Crystal; Space group; System; Theory; Energy of substitution [eV]
VCoGe; F-43m, no. 216; As_Ge, site fraction 1/8; DFT-r2SCAN; 0.05